Formula & Space group & System & Functional & Surface energy per unit area [J m-2] \\
\hline
TiW2 & Fmmm & (001) face, slab thickness = 13.3 Å & DFT-PBE & 3.05 \\
Ir3CuCo2Al6 & P-3m1 & (10-10) face, slab thickness = 3.6 Å & MACE-MPA-0 (machine-learned potential) & 2.11 \\
ScInN2 & Pmmn & (010) face, slab thickness = 4.6 Å & DFT-PBEsol & 1.03 \\
BaSrBiCl & P4/mmm & (110) surface, 9.9 Å film & DFT-PBEsol & 0.27 \\